| formula | case | functional | remark | net spin on all the Mn atoms [electrons] | net spin on all the O atoms [electrons] | net spin on all the Ti atoms [electrons] |
|---|---|---|---|---|---|---|
| rutile TiO2 | Mn_Ti defect, q = +1, S = 2, approximate C1 symmetry | PBEsol on HSE06 geometries | a lower, rearranged state exists | 2.61 | 1.39 | 0.01 |